Computed values

Nb-substituted PtSi(011) (Si-terminated, one Si → Nb, site depth 3.1 Å), b < a < c setting, Nb relaxes off-site | rev-vdW-DF2 | Nb height above the topmost atoms of the clean surface -2.34 Å | distance of Nb from the ideal lattice position 0.87 Å | closest niobium–silicon contact distance 2.58 Å | closest niobium–platinum contact distance 2.61 Å | Bader charge on Nb 1.32 e | Δr_max (host atoms) 1.12 Å
amorphous In-Ga-Zn oxide (In:Ga:Zn = 1:1:4), O atom (neighbours Ga at 1.94 Å (which has 4 O), Ga at 1.94 Å (4 O), Zn at 2.06 Å (4 O), In at 2.25 Å (5 O); 3.15 Å from the defect) at an O vacancy holding two H (charge 0; as two H on metals; the missing O was bonded to 2 In and 2 Zn; nearest metals In at 2.0 Å, Zn at 2.1 Å, Zn at 2.2 Å, In at 2.9 Å and Ga at 3.1 Å) | HSE06 ΔSCF on r²SCAN geometries (remark: not checked against measurements; a learned potential made the glass) | oxygen 1s core-level binding energy minus its mean value in the film without defects 0.63 eV